First-principles data

- TaAsCl, 2D sheet: AM05 (remark: doubtful) work function φ 4.96 eV
- CrTe₂, 2D sheet, -0.8% uniaxial strain along the shortest lattice vector: LDA work function φ 5.30 eV
- HfZrSn₂Te₈, 2D sheet: r²SCAN+rVV10 work function φ 5.21 eV
- RhO₂, 2D sheet, both in-plane lattice constants changed by -2%: PBE work function φ 6.96 eV